Computed values

Task: estimate the optB88-vdW result for a sheet of 1T-tantalum disulfide (layer count 2).
Answer: cleavage energy 0.50 J m-2

Task: estimate the PBE+D3 result for a sheet of Bi₂OS₂ (P4/nmm, #129) (1L).
Answer: cleavage energy 0.67 J m-2